Simulation summary

Calculations on vacancy-mediated Zn diffusion in C1 Hf1 in Fm3̄m, #225 (on C's site, paired with a vacancy of C, rich limits set by the pure elements or spontaneous vacancies, ignoring other compounds) with RPBE on r²SCAN geometries (remark: the same calculation in r2SCAN missed its lab check; diffusion in real samples may be far faster) yield a Q with thermal equilibrium vacancies (Hf-rich limit) of 3.36 eV and a Q with thermal equilibrium vacancies (C-rich limit) of 4.48 eV.

Calculations on Ga_Al-Zr_Al in wurtzite AlN (charge +1) with DFT (r2SCAN) (remark: such values missed their lab check, which had only other elements) yield an initial-state Al 2p core-level binding-energy shift relative to the perfect crystal (single atom 3.9 Å from the defect center, lower value of the 2 inequivalent sites at that distance) of 0.34 eV, an Al 2p BE(defective) − BE(pristine), initial state only, single atom, higher-valued of 2 kinds of site at 3.9 Å from the defect centre of 0.54 eV, an average initial-state Al 2p core-level shift (CLS, binding-energy scale) from pristine bulk for 2 atoms in the shell 4.5 Å from the defect center, lower in value of the shell's 2 environments of 0.28 eV and an initial-state Al 2p core-level binding energy shift relative to the pristine crystal, averaged over 2 atoms at 4.5 Å from the defect center (higher value of 2 inequivalent site types at that distance) of 0.53 eV.

With r²SCAN+rVV10, we obtain for Ru(EtCp)2 adsorbed on bare β-Si3N4(0001) (coverage 0.67 per nm², intact) (remark: not checked against measurements; partly dissociated, with a bond stretched by over 18%; the surface is metastable, as it has a lower form) an adsorption energy E_ads (negative = exothermic) of -3.57 eV.

With HSE06-D3//r²SCAN+rVV10, we obtain for CF2 adsorbed on Ge(100)-(2×1), with one SH and one H on each dimer, and every SH on the same side of the row (coverage 0.78 per nm², reacted: CHF2 (with H from the surface, on Ge)) (remark: not checked against measurements; other products may be lower) a reactive adsorption energy from the gas (negative if exothermic) of -2.74 eV.

With DFT (r2SCAN), we obtain for a Zn atom (bonded to 4 O at 1.91 to 2.04 Å) in In-Zn-O in the amorphous phase (In:Zn at. ratio 1:2) (defect-free, quenched sample 7) (remark: such values missed their lab check; a learned potential made the glass) a zinc-67 quadrupolar coupling C_Q of -21.3 MHz and an electric field gradient asymmetry parameter of 0.32.

With harmonic transition-state theory on RPBE//rev-vdW-DF2, we obtain for the surface reaction BH(ads) → B(ads) + H(ads) on Pt(111) a base-10 logarithm of the forward reaction rate constant in s⁻¹ at 200 °C of 5.6, a base-10 logarithm of the forward reaction rate constant in s⁻¹ at 300 °C of 6.9, a base-10 logarithm of the forward reaction rate constant in s⁻¹ at 400 °C of 7.8 and a log10 of the site-normalized backward rate constant in s⁻¹ at unit coverages, 300 °C of 10.5.

Calculations on the bound Ar–vacancy pair, with the vacancy on the Rh site, in Rh1 Si1 in Pnma, #62 (Ar next to 3 Rh and 5 Si, host Si displaced off the lattice sites, including the vacancy's formation, Ar taken from Ar gas, removed Rh referred to the pure element) with RPBE on rescaled r²SCAN geometries (remark: not checked against measurements) yield a solution energy E_sol excluding zero-point energy of 8.49 eV and an energy of solution corrected for zero-point vibrations using r2SCAN frequencies of 8.53 eV.

Calculations on the band of the Se-H stretch of SeH bonded to Hf (one mode per cell) at the reacting site after the step O-HfCl3* + H2Se → O-HfCl2(SeH)* + HCl (earlier: HfCl4 binds at O-H and loses Cl as HCl) on α-cristobalite SiO2(101) with 4.9 single silanols per nm² (1.6 nm² cell) with r²SCAN+rVV10 (remark: the product may have lower forms) yield an average bond length for the stretching mode of 1.470 angstrom and a k_∥ (Cartesian, interatomic, along the bond) of 21.0 eV/Å².

Calculations on N_O-Cuᵢ in sapphire (Al₂O₃) (charge +1, spin 1/2, about C1 symmetry, nucleus: N with 4 Al at 1.88 to 2.00 Å and 1 Cu at 1.90 Å, part of the defect, 1.9 Å from the atom with the most spin) with PBEsol on HSE06 geometries yield an isotropic hyperfine parameter A_iso of ¹⁴N of 10.3 MHz, a ¹⁴N anisotropic hyperfine constant b (A∥ = a + 2b) of 10.9 MHz, a ¹⁴N NQCC of 2.31 MHz and a ∫(ρ↑ − ρ↓) dV over the atom's Voronoi cell of 0.210 electrons.

With RPBE on rescaled r²SCAN geometries, we obtain for Brᵢ in Al1 Ni3 in Pm3̄m, #221 (under 1 bar of Br2, if no compound forms) (remark: not checked against measurements; run without spin, though r2SCAN would give the crystal moments; the small cell strains the interstitial, raising its energy) a common logarithm of the equilibrium Br-to-host atom ratio in solid solution at 100 °C of -80.3, a common logarithm of the equilibrium Br-to-host atom ratio in solid solution at 400 °C of -46.8 and a common logarithm of the equilibrium Br-to-host atom ratio in solid solution at 800 °C of -31.2.

With optB88-vdW//rev-vdW-DF2, we obtain for dissociation of adsorbed AlHCl into AlH* and Cl* on Al-terminated ZrAl₃(110) (D0₂₃ structure) (remark: the same calculation in rev-vdW-DF2 missed its lab check) an E_a from the adsorbed reactant of 0.23 eV.

With r²SCAN ΔSCF on r²SCAN+rVV10 geometries, we obtain for a surface O atom (bonded to H and 2 Zr, and to Al of the adsorbate; 0.1 Å above the adsorbate-free surface's top heavy atom) beside the adsorbed product of the step O-H* + AlMe2Cl → O-AlMeCl* + CH4 on hydroxylated (001) surface of monoclinic ZrO₂ with 7.5 bridging OH groups per nm² (coverage 0.93 per nm²) (remark: its lab check passed, but had no case like this; the product may have lower forms) an E_B(O 1s) (adsorbate-free surface E_vac = 0, calibrated to one experimental line) of 537.15 eV, a ΔBE(O 1s) vs. the substrate peak of 2.12 eV, an initial-state contribution to the substrate-referenced oxygen 1s binding-energy shift of 0.81 eV and a final-state contribution to the O 1s core-level shift relative to the substrate peak of 1.31 eV.

Calculations on Ge_Al in Al1 As8 Ga7 in F4̄3m, #216 (an ordered alloy) with hybrid DFT (HSE06) (remark: this method missed its lab check) yield a highest stable charge state of 1 e and a lowest stable net charge of 0.00 e.

Calculations on thermal ALD of Rh on Rh(211) using Rh(C₂H₄)₂(acac) and B₂H₆ (doses: 10 Pa for 2 s then 100 Pa for 10 s, with 5 s purges, acac: acetylacetonate) with a mean-field microkinetic model on RPBE//rev-vdW-DF2 (worse than guessing on published processes) (remark: this model missed its lab check; every site acts as a step edge in the model; the model has no sink for the precursor's carbon, so any that stays limits growth; saturation is unsure, as dense layers rebuild the surface; no growth of Rh, with solid B favoured; that may be false, as this functional puts deposition too far uphill) yield a net growth per cycle (GPC) of Rh at 100 °C of 0.0068 atoms/nm² and a net growth per cycle (GPC) of Rh at 200 °C of 0.013 atoms/nm².

Calculations on the gas-phase reaction Hf(CH3O)(MeCp)2(CH3) + HOSiH2OSiH2OH → Hf(OSiH2OSiH2OH)(CH3O)(MeCp)2 + CH4 (second reactant: a molecular model of a pair of neighbouring silanols; surface modeled: silica) with ωB97X-D3(BJ) yield a new H–O bond length in the first product of 0.98 angstrom and a MBO(H–O) for the new bond in the first product of 0.85.

With r²SCAN+rVV10//rev-vdW-DF2, we obtain for SiI₂CH₂CHCH₂(ads) → CH₂CHCH₂(ads) + SiI₂(ads) on NiSi(010) (Ni–Si termination, axis order b < a < c) (remark: the same calculation in rev-vdW-DF2 missed its lab check; further bonds break past the saddle) an E_a from the adsorbed reactant of 1.69 eV.

Calculations on a C atom (bonded to 2 H and C, and to O of the surface) of intact adsorbed C2H4 on pristine monoclinic HfO₂(001) (coverage 0.95 per nm²) with r²SCAN+rVV10 (remark: the surface is metastable, as it has a lower form; a bond of the surface opens) yield a C-H bond length (min) of 1.09 angstrom, a longest C–H bond of 1.10 angstrom, a carbon–carbon bond length of 1.52 angstrom, a bond length between adsorbate C and surface O of 1.46 angstrom and a z coordinate relative to the highest non-hydrogen atom of the slab without adsorbate of 1.2 angstrom.

Calculations on GaAs (F-43m) with F on 6.25% of the As sites (1.4×10²¹ cm⁻³) (periodic array of neutral dopants, at the undoped r2SCAN lattice, site symmetry mm2) with DFT (r2SCAN) (remark: not checked against measurements; the host is distorted throughout the cell) yield a mean radius R_1 of the first coordination shell of F of 2.535 angstrom, a shortest F nearest-neighbor distance of 2.022 angstrom, a max. F NN distance of 3.049 angstrom, a distance of F from the ideal lattice position of 1.18 angstrom, a mean radius R_1 of the replaced atom's first coordination shell in the dopant-free host of 2.454 angstrom and a calculated strain-only band gap change ΔE_g on doping of 0.139 eV.

With HISS, we obtain for Mn_Hf in hafnon (HfSiO₄) (net spin 4 μB at charge +1 and 3 μB at charge 0) (remark: the spin is unsure; such values missed their lab check) a vertical photoluminescence energy for electron capture at charge +1 of 5.57 eV and a vertical photoionization energy for hole emission from charge state +1 of 2.64 eV.

With hybrid DFT (HSE06), we obtain for Be_Sb in Bi1 Sb1 Te3 in P2/m, #10 (an ordered alloy) (remark: this method missed its lab check) a highest stable charge state of 0.00 e and a lowest stable net charge of -1 e.

With DFT (r2SCAN), we obtain for Pt_Al in zinc blende AlP in F4̄3m, #216 (remark: this charge state isn't settled) a Bader charge of the Pt atom in charge state +1 of -0.24 e, a Bader charge of the Pt atom in charge state 0 of -0.28 e and a Bader charge of the Pt atom in charge state -1 of -0.30 e.

Calculations on the reaction La* + 3 Cl* + HNMe2(g) → La vacancy + LaCl2(NMe2)(g) + HCl(g) at a top La atom (originally bonded to 8 Cl) on (101̄0) facet of LaCl₃ (1.96 nm² cell) with RPBE//r²SCAN+rVV10 (remark: r2SCAN+rVV10 missed its lab check on which materials etch) yield an overall reaction energy per removed atom of 3.47 eV.

Calculations on migration of the Hf interstitial in N1 W1 in Pm3̄m, #221 with RPBE on r²SCAN geometries (remark: not checked against measurements; a lower path may be missing) yield a barrier to long-range 3D migration of 6.04 eV and a dissolution energy of Hf at the rate-limiting saddle point (reference: bulk hafnium) of 5.03 eV.

With LAK on r²SCAN geometries, we obtain for an O atom (bonded to 1 In and 2 Zn; 2.61 Å from the defect) at an O vacancy holding one H (charge -1; as H on metal; the missing O was bonded to 2 In, 1 Ga and 1 Zn; nearest metals In at 1.7 Å, Ga at 1.8 Å, Zn at 2.3 Å, In at 2.5 Å and Zn at 3.8 Å) in non-crystalline In–Ga–Zn oxide with [In]:[Ga]:[Zn] = 4:1:1 (remark: such values missed their lab check; a learned potential made the glass; metals trap two of the electrons, and in HSE06 such forms are almost never as stable as charge +1) a C_Q (e²qQ/h) of ¹⁷O of 4.07 MHz.

With r²SCAN+rVV10 on r²SCAN geometries, we obtain for ruthenium interstitial in amorphous HfO₂ (mean over cells' lowest sites) (remark: not checked against measurements; a learned potential made the glass) an ε(2+/0) − E_v of 2.46 eV.

With RPBE, we obtain for the In–vacancy pair moving on the Co sublattice in α-Co (path: the lowest for long-range travel) an activation barrier for hopping of 1.10 eV.

Calculations on an MFM capacitor at V = 0 (film: Pca21 Hf₀.₅Zr₀.₅O₂ (001), both electrodes: TiN (111) with N termination) (8 cation planes thick, ordered alloy, rock-salt TiN strained to fit the film, abrupt single-domain model, polarization counted from cubic fluorite, with 1/2 H added for each outermost cation at its top interface, polarized toward the top interface) with TASK on r²SCAN+rVV10 geometries (remark: not checked against measurements; an electrode reconstructed; an electrode reconstructed in the reference capacitor) yield a Φ_n(top interface) − Φ_n(stoichiometric top interface) of -0.38 eV.

With DD-PBE0 on HSE06 geometries, we obtain for Pt_Ga in cubic GaAs (charge +1, spin 1, about Cs symmetry, nucleus: Ga with 4 As at 2.44 to 2.47 Å, 4.04 Å from the atom with the most spin, mean of 3 alike) (remark: the ground state is unsure; sensitive to the k-mesh; rough, as it's sensitive to the k-mesh; the isotropic part lacks core polarization) an isotropic hf interaction constant a of ⁶⁹Ga of 40.7 MHz and a Ga-69 dipolar hyperfine constant A_dip (A∥ = A_iso + 2A_dip) of 3.41 MHz.

With CCSD(T)//ωB97X-D3(BJ), we obtain for the gas-phase dissociative ionization e⁻ + MoOCl(OiPr) → MoO(OiPr)⁺ + Cl + 2 e⁻ (remark: not checked against measurements; some of this molecule's thresholds have a large triples correction) a thermochemical onset at 0 K of 11.85 eV.

Calculations on Be_Ga-C_O in beta-Ga₂O₃ (charge 0, spin 1/2, on the Ga site with 4 O at a mean 1.84 Å and the O site with 3 Ga at a mean 1.87 Å, about C1 symmetry, nucleus: Ga with 3 O at 1.83 to 1.89 Å and 1 C at 1.96 Å, 1.96 Å from the atom with the most spin) with PBEsol on HSE06 geometries (remark: this charge is never the stable one) yield a ⁶⁹Ga quadrupolar coupling constant C_Q of -37.8 MHz and a ∫(ρ↑ − ρ↓) dV over the atom's Voronoi cell of 0.019 electrons.

Calculations on the reaction Ti(CH3)Cl3* → TiCl3* + CH3* on Si-terminated C54-TiSi2(111) precovered with 8.8 CH3 per nm² (1.36 nm² cell) with optB88-vdW//rev-vdW-DF2 (remark: the same calculation in rev-vdW-DF2 missed its lab check on clean surfaces' barriers; the surface itself rearranges; the layer rearranges into a higher form than its reference, and a lower one may exist; may include a further rebuilding of the surface; only an estimate, as no saddle converged; it binds differently on the clean surface) yield a change in transition-state energy from the clean surface, with both energies relative to the gas of 2.81 eV.

With LAK + Boltzmann transport with a constant relaxation time, we obtain for Nb7B4C4 in Immm (r2SCAN structure, axes a < b < c) (remark: the same calculation in r2SCAN missed its lab check on Hall coefficients for a constant mean free path; so anisotropic that a polycrystal's value can lie far from the mean) an ordinary R_H (B ∥ a, B → 0, 295 K) of -5.91 ×10⁻¹⁰ m³/C, an ordinary R_H at 295 K (H ∥ b, low-field limit, negative if electron-like) of -6.10 ×10⁻¹⁰ m³/C, a low-field ordinary Hall coefficient R_H at 295 K for B ∥ c of -4.35 ×10⁻¹⁰ m³/C and a directionally averaged low-field Hall coefficient R_0 at T = 295 K of -5.45 ×10⁻¹⁰ m³/C.